Simulation summary

SiOCH, modeled as methylated amorphous SiO2 with 2.8 Si-CH3 and 1.4 OH per nm², reaction Ru(chd)(CO)3 → Ru(chd)(CO)2* + CO (Ru(chd)(CO)3 = tricarbonyl(1,3-cyclohexadiene)ruthenium), 1.45 nm² cell, gas at 10 Pa | transition-state theory on HSE06-D3(BJ)//r²SCAN+rVV10 (remark: r2SCAN+rVV10 missed its lab check on sticking probabilities; one patch of a glass that a learned potential made; the slab may have a lower form; with estimated vibrations) | log10 of the site-normalised net rate (s⁻¹) at 150 °C, parallel reactions not considered: -13.1 | log10 of the site-normalised net rate (s⁻¹) at 250 °C, parallel reactions not considered: -10.9 | log10 of the site-normalised net rate (s⁻¹) at 350 °C, parallel reactions not considered: -9.4 | log10 of the site-normalised net rate (s⁻¹) at 450 °C, parallel reactions not considered: -8.2